DFT results

We ran TASK on PbSnS2 (Amm2, No. 38) (biaxial ε_∥ = -1%, (001) plane) and found that its electron effective mass is 0.23 m_e.